According to r2SCAN+U, manganese ferrite (Cmcm) has an energy of formation of -1.74 eV per atom. In experiments on MnFe2O4 (spinel, Fd-3m), the formation enthalpy is -293.5 kcal/mol (298 K, galvanic cell EMF).

At the r2SCAN+U level, CoRu2O4 (Fd-3m) (remark: the magnetic order is undecided) shows a largest atomic moment of 2.44 μB, a magnetisation of 0.30 T, a size of the spin polarisation at Fermi level of 100 % and a lead of parallel spins over the best other order of -8 meV per magnetic atom.

According to r²SCAN, Nb2Cr4C3 (Amm2) has an energy of formation of -0.07 eV per atom.

According to r²SCAN, V9Fe4B2 (Cmmm) has a calculated band gap of 0.00 eV.

According to r2SCAN+DMFT at 600 K, paramagnetic, TiTaN (P3m1) has a mass enhancement by DMFT of 1.07, an instantaneous local moment by DMFT of 1.47 μB and a paramagnet's gap by DMFT of 0.0 eV.

According to r²SCAN, Zr2CuSi (P4_2/nmc) (remark: the magnetic order is undecided) has a net moment of 0.13 μB per atom.

According to a fit to the RPA's screening (on r2SCAN's bands), BaTe2O7 (Cmcm) has an inverse range of the screening of 1.41 Å⁻¹.

At the r²SCAN level, palladium ditelluride (Pa-3) shows a shear modulus of 24 GPa and a Young's modulus of 65 GPa.